DFT results

We ran r2SCAN on SnBaSb₂S₆ (P2₁/c, #14) and found that its density is 4.37 g/cm^3, its E_hull (compound itself excluded from the hull) is 15 meV atom⁻¹ and its atomisation energy per atom is 3.64 eV per atom.
When HfSi₂N₄ (Pnma, #62) is calculated with r2SCAN, the theoretical direct gap Eg^dir is 3.06 eV.
We ran r²SCAN+rVV10 on MnCsP (P4/nmm, #129) and found that its shear modulus is 21 GPa and its modulus of elasticity is 50 GPa.
When GaSi₂Sb (P6₃mc, #186) is calculated with r²SCAN+rVV10, the mean atomic volume is 23.9 Å3/atom.